DFT results

Within r2SCAN+rVV10, TiZn4 in R-3m is found to have a modulus of rigidity (G) of 47 GPa and a Young's modulus E of 124 GPa.

Within r²SCAN, Sr7In3O2 in Cmmm (remark: the magnetic order is undecided) is found to have a total magnetic moment per atom of 0.0 μ_B/atom.

Within r²SCAN, Ba6IrO2 in C2/m is found to have a modulus of rigidity (G) of 5 GPa and a Young's modulus E of 14 GPa.

Bi2SnTe4 in R-3m was studied in HSE06, where its computed direct band gap equals 0.85 eV.